Calculated properties

We ran DFT (PBEsol) on W2Pt6CuAg3 (I4mm) and found that its formation energy is -0.14 eV/atom.